| Compound | Symmetry | Case | Functional | Remark | Result |
|---|---|---|---|---|---|
| ordered Ge0.25Si0.75 | P-4m2, No. 115 | sodium substitutional on silicon (Na_{Si}), an ordered alloy, on the 2g site with 2 Si + 2 Ge neighbours at a mean 2.38 Å | r2SCAN | this charge state isn't settled; may be far off, from a poor partition | net atomic charge of Na from Bader analysis, defect charge state 0 0.78 e |
| 2H-WS2 | P63/mmc, No. 194 | sodium in an interstitial position (Na_{i}) | r2SCAN+rVV10 | - | net atomic charge of Na from Bader analysis, defect charge state +1 0.84 e |